Calculations on Ti<sub>4</sub>Mg<sub>4</sub>SrBaO<sub>14</sub> [Cm] with SevenNet-l3i5 (machine-learned potential) yield a transverse elastic wave velocity in the polycrystal of 3.708 km s⁻¹ and a Θ<sub>D</sub> (elastic) of 539.2 K.
With SG4, we obtain for Mg4Pd6SnPb [C2/m] a density of states within about 0.4 eV of the Fermi energy of 0.371 states/eV per atom and a ΔE<sub>mix</sub> vs. P-3m1 Mg<sub>2</sub>Pd<sub>3</sub>Sn and P-3m1 Mg<sub>2</sub>Pd<sub>3</sub>Pb of -0.434 meV/atom.
Calculations on the (1 1 0) facet of RhMo<sub>4</sub>V<sub>5</sub> [P4/mmm] (t<sub>film</sub> = 8.6 Å) with HSE12s (remark: doubtful: it includes the strain energy of another functional's geometry) yield a surface formation energy of 2.95 J m-2.
With DFT-LDA, we obtain for tungsten(IV) telluride [Pnma] a density of states within about 0.4 eV of the Fermi energy of 0.281 states/eV per atom.
Calculations on a neutral vacant cobalt site in AgCo<sub>4</sub>Ta [F-43m] (supercell size: 24 atoms) with PBEsol+DMFT yield a largest long-lived d-shell local moment in the paramagnetic state of 0.483 Bohr magnetons and a maximum equal-time d-shell moment of 1.512 Bohr magnetons.
Calculations on Ta<sub>4</sub>Ti<sub>3</sub>HfSi<sub>4</sub> [Amm2] with SG4 yield a density of states within about 0.4 eV of the Fermi energy of 0.563 states/eV per atom and a ΔE<sub>mix</sub> vs. I4/mmm TiTaSi and I4/mmm HfTaSi of 9.662 meV/atom.
Calculations on a neutral vacant indium site (site 2 of 6) in In<sub>6</sub>P<sub>2</sub>As<sub>3</sub>Sb [P3m1] (36-atom cell, chemical potentials of the pure elements) with BEEF-vdW (remark: doubtful: it includes the strain energy of another functional's geometry) yield an energy of formation of 1.44 eV.
Calculations on NiMnSe<sub>2</sub> [P-3m1] with DFT-LDA (remark: doubtful) yield a density of states within about 0.2 eV of the Fermi energy of 0.458 states/eV per atom, a mean magnitude of the group velocity on the Fermi surface of 3.132 10⁵ m/s, an electron spin polarization in an energy window around E<sub>F</sub> of 42.65 % and a maximum atom-resolved spin moment of 3.756 Bohr magnetons.